First-principles data

1. 2H-silicon carbide, starting prototype: wurtzite: PW91 (remark: doubtful: it includes the strain energy of another functional's geometry) total energy with respect to the P63mc structure (form 1) 3.61 meV per atom
2. zinc-blende ZnS: PET-OMAD-S (machine-learned potential) total energy with respect to the P63mc structure (form 1) -0.28 meV per atom